Cu₃AgAl₄O₈ in R3̄m, No. 166
functional: PBEsol+DMFT
largest screened d-shell local moment in the paramagnetic phase: 0.000 μ_B
largest instantaneous d-shell magnetic moment: 0.343 μ_B

MnRhNiAl in F-43m, (110) surface, 4.1 Å film
functional: PBEsol+DMFT
largest screened d-shell local moment in the paramagnetic phase: 3.885 μ_B
largest instantaneous d-shell magnetic moment: 3.987 μ_B

C11b Cr₂Al in I4/mmm, No. 139, beryllium-for-chromium substitution, site fraction 1/18
functional: PBEsol+DMFT
largest screened d-shell local moment in the paramagnetic phase: 0.292 μ_B
largest instantaneous d-shell magnetic moment: 1.979 μ_B

CoNiW₂P₄(101̄0) surface in P3̄m1, No. 164, slab thickness = 8.6 Å
functional: PBEsol+DMFT
largest screened d-shell local moment in the paramagnetic phase: 0.142 μ_B
largest instantaneous d-shell magnetic moment: 1.356 μ_B
quasiparticle mass enhancement: 1.113

FeCo3Ga4 in P4/mmm
functional: PBEsol+DMFT
largest screened d-shell local moment in the paramagnetic phase: 1.595 μ_B
largest instantaneous d-shell magnetic moment: 2.188 μ_B

V₂TiO₅ in Cmcm, No. 63
functional: PBEsol+DMFT
largest screened d-shell local moment in the paramagnetic phase: 1.946 μ_B
largest instantaneous d-shell magnetic moment: 2.156 μ_B

vanadium disilicide in I4/mmm, No. 139, germanium-for-silicon substitution, site fraction 1/18
functional: PBEsol+DMFT
largest screened d-shell local moment in the paramagnetic phase: 0.162 μ_B
largest instantaneous d-shell magnetic moment: 1.836 μ_B

CrIr(100) surface in Cmmm, No. 65, slab thickness = 11.4 Å
functional: PBEsol+DMFT
largest screened d-shell local moment in the paramagnetic phase: 3.930 μ_B
largest instantaneous d-shell magnetic moment: 4.101 μ_B

ZnVO₃(001) surface in P1̄, No. 2, slab thickness = 5.0 Å
functional: PBEsol+DMFT
largest screened d-shell local moment in the paramagnetic phase: 1.000 μ_B
largest instantaneous d-shell magnetic moment: 1.591 μ_B

Ca2MnO4 in Pbam
functional: PBEsol+DMFT
largest screened d-shell local moment in the paramagnetic phase: 3.017 μ_B
largest instantaneous d-shell magnetic moment: 3.209 μ_B

FePt₅(101̄0) surface in P6̄2m, No. 189, slab thickness = 12.4 Å
functional: PBEsol+DMFT
largest screened d-shell local moment in the paramagnetic phase: 2.989 μ_B
largest instantaneous d-shell magnetic moment: 3.114 μ_B

RhNi₄Cu₄(110) surface in I4/mmm, No. 139, slab thickness = 10.7 Å
functional: PBEsol+DMFT
largest screened d-shell local moment in the paramagnetic phase: 0.599 μ_B
largest instantaneous d-shell magnetic moment: 1.171 μ_B
quasiparticle mass enhancement: 2.070